DFT results

HfO2 [Pca21], C on O's site next to Zr on Hf's site, charge +1, spin 1/2, on the O site with 4 Hf at a mean 2.18 Å, about C1 symmetry, nucleus: O with 3 Hf at 2.04 to 2.15 Å, 2.72 Å from the atom with the most spin by DD-PBE0 on HSE06 geometries (remark: the electron may be partly the host's own) → ¹⁷O A_iso -9.98 MHz, uniaxial hyperfine constant b of the oxygen-17 nucleus (A∥ = a + 2b) -5.50 MHz, electric quadrupole interaction constant eQV_zz/h of O-17 1.62 MHz, site spin magnetisation (Voronoi-cell integration) 0.036 electrons